- PtPdNi2(11-20) surface (#160), 5.3 Å thick film: r2SCAN electronic density of states near the Fermi level (within about 0.2 eV) 0.750 states/eV per atom, spin polarization P close to the Fermi level -54.62 %, maximum atom-resolved spin moment 1.191 Bohr magnetons
- TiNi5 (Cmmm), (010) surface, 5.3 Å film: LDA electronic density of states near the Fermi level (within about 0.2 eV) 1.231 states/eV per atom
- WCo3Al2 (#123): LDA electronic density of states near the Fermi level (within about 0.2 eV) 0.465 states/eV per atom
- Hf2TlC MAX phase(10-10) surface, 11.5 Å thick film: HSE06 electronic density of states near the Fermi level (within about 0.2 eV) 0.358 states/eV per atom